Calculated properties

formula & space group & case & method & remark & result \\
\hline
ZrPdAg(112̄0) & P6₃/mmc & 9.4 Å thick & HSE03 & - & electronic DOS in a window of about ±0.2 eV centered on the Fermi energy 0.793 states/eV per atom \\
ScCoC2 & - & (100) film, about 12 Å thick, with Ni for the outermost Co & DFT (PBEsol) & - & electronic DOS in a window of about ±0.2 eV centered on the Fermi energy 0.361 states/eV per atom \\
Sc₄NiCu₃(110) & P4/mmm & 9.0 Å thick & r2SCAN meta-GGA & - & electronic DOS in a window of about ±0.2 eV centered on the Fermi energy 0.836 states/eV per atom \\
MgCu2In & - & (110) film, about 11 Å thick, with Au for the outermost Cu & r2SCAN meta-GGA & - & electronic DOS in a window of about ±0.2 eV centered on the Fermi energy 0.292 states/eV per atom \\
Sc₄SiSe₃(100) & I4/mmm & 13.5 Å thick & r²SCAN+SOC & - & electronic DOS in a window of about ±0.2 eV centered on the Fermi energy 0.459 states/eV per atom \\
Rh3Sn4 & - & (100) film, about 12 Å thick, with Cu for the outermost Rh & HSE06 hybrid DFT & - & electronic DOS in a window of about ±0.2 eV centered on the Fermi energy 0.466 states/eV per atom \\
Y₃Ag₂In(110) & P4/mmm & 7.6 Å thick & r2SCAN meta-GGA & - & electronic DOS in a window of about ±0.2 eV centered on the Fermi energy 1.010 states/eV per atom \\
ZrPd₄Zn₅ & P4/mmm & - & HSE06 hybrid DFT & - & electronic DOS in a window of about ±0.2 eV centered on the Fermi energy 0.316 states/eV per atom \\
Ba2TaS2Se2 & I4/mmm & (100) surface, 9.5 Å film & DFT (PBEsol) & - & electronic DOS in a window of about ±0.2 eV centered on the Fermi energy 0.341 states/eV per atom \\
CaPdZnGa(112̄0) & R3m & 8.7 Å thick & mBEEF & - & electronic DOS in a window of about ±0.2 eV centered on the Fermi energy 0.634 states/eV per atom \\
YZnGa₃ & I4mm & - & DFT (PBEsol) & - & electronic DOS in a window of about ±0.2 eV centered on the Fermi energy 0.225 states/eV per atom \\
MgSc₃Au₂(110) & P4/mmm & 9.7 Å thick & r²SCAN+SOC & - & electronic DOS in a window of about ±0.2 eV centered on the Fermi energy 0.883 states/eV per atom \\
Sr₃InAlSi₂(010) & Imm2 & 11.9 Å thick & DFT (PBEsol) & - & electronic DOS in a window of about ±0.2 eV centered on the Fermi energy 0.468 states/eV per atom \\
NiAuZn₃(010) & P2₁/m & 5.5 Å thick & HSE06 hybrid DFT & doubtful & electronic DOS in a window of about ±0.2 eV centered on the Fermi energy 0.266 states/eV per atom \\
NbRh4Al5 & P4/mmm & (110) surface, 8.3 Å film & HSE06 hybrid DFT & - & electronic DOS in a window of about ±0.2 eV centered on the Fermi energy 0.399 states/eV per atom \\
Mg₂Zn₃Al₂(110) & C2/m & 11.1 Å thick & r2SCAN meta-GGA & - & electronic DOS in a window of about ±0.2 eV centered on the Fermi energy 0.330 states/eV per atom \\
FeCo₅(010) & Cmmm & 21.0 Å thick & HISS & - & electronic DOS in a window of about ±0.2 eV centered on the Fermi energy 0.229 states/eV per atom; spin polarization ratio near the Fermi energy -15.60 %; largest local magnetic moment (spin contribution) 3.486 μB \\
TaMoS3Se & Cm & sheet, 3 layers & r²SCAN+D3(BJ) & - & electronic DOS in a window of about ±0.2 eV centered on the Fermi energy 0.476 states/eV per atom \\
Ti₆MoCu(100) & I4/mmm & 4.3 Å thick & r2SCAN meta-GGA & - & electronic DOS in a window of about ±0.2 eV centered on the Fermi energy 1.244 states/eV per atom \\
Rb₂NaRuF₆(110) & Fm3̄m & 12.0 Å thick & DFT (PBEsol) & - & electronic DOS in a window of about ±0.2 eV centered on the Fermi energy 0.694 states/eV per atom; spin polarization ratio near the Fermi energy -99.62 %; largest local magnetic moment (spin contribution) 0.755 μB \\
MgTi₂Ir₂(100) & P4/mbm & 11.1 Å thick & DFT (PBEsol) & - & electronic DOS in a window of about ±0.2 eV centered on the Fermi energy 0.891 states/eV per atom \\
Ni₃Sn₂(101̄1) & R3̄m & 13.2 Å thick & HSE06 hybrid DFT & - & electronic DOS in a window of about ±0.2 eV centered on the Fermi energy 0.452 states/eV per atom \\
Mo₂IrCo & P4/mmm & - & DFT (PBEsol) & - & electronic DOS in a window of about ±0.2 eV centered on the Fermi energy 0.683 states/eV per atom; Fermi-surface average of v_F 4.831 10⁵ m/s; G_VRH 162.7 GPa; Hill-averaged Young's modulus 415.1 GPa; elastic stiffness coefficient c11 606.0 GPa; elastic stiffness coefficient c12 101.5 GPa \\
Zr₂PbC & P6₃/mmc & - & HSE06 hybrid DFT & - & electronic DOS in a window of about ±0.2 eV centered on the Fermi energy 0.350 states/eV per atom \\